Simulation summary

compound, case, method, remark, ²⁵Mg NQCC [MHz], integrated spin magnetization in the atom's Voronoi volume [electrons]
MgO, "gallium replacing magnesium (GaMg), charge 0, spin 1/2, about Oh symmetry, nucleus: Mg with 6 O at 2.10 to 2.11 Å, 5.16 Å from the atom with the most spin, mean of 24 alike", r2SCAN on HSE06 geometries, this charge is never the stable one, 0.17, 0.001